At the HSE level, W on the Sc site (9-fold site) in Sc$_{6}$Ru$_{5}$Sn in C2/m (substitution level 1/12) shows an electronic density of states near the Fermi level (within about 0.4 eV) of 0.302 states/eV per atom.
According to HSE, Ru on the In site in AuIn$_{2}$ in Fm$\bar{3}$m (doped with 6.25% ruthenium) has an electronic density of states near the Fermi level (within about 0.4 eV) of 0.383 states/eV per atom.
When Nb2O5 (U3O8 type) is measured, the band gap is 3.3 eV. At the LC-ωPBE level, Nb$_{2}$O$_{5}$ in C2/m shows a theoretical maximum bandgap in the neighbourhood of the Fermi energy of 9.599 eV and a theoretical energy separation between the highest filled and lowest empty states of 9.599 eV.
According to HSE, the VPd(110) surface in P4/mmm (thickness t = 3.8 Å) has a theoretical band gap of 0.0 eV.